First-principles data

* MnZnS2 (space group P-4m2), on the lattice of MnZnSe2: MGGAC largest spin moment on one atom 4.326 μB
* rhombohedral cesium hexafluoroosmate(V) (space group R-3, No. 148), -1.5% uniaxial strain along [1-100]: PBEsol largest spin moment on one atom 1.587 μB
* cubic VMnSi₂ (space group F-43m, No. 216): PBEsol largest spin moment on one atom 0.870 μB
* MnMoF6 (space group R-3): HSE06 largest spin moment on one atom 4.629 μB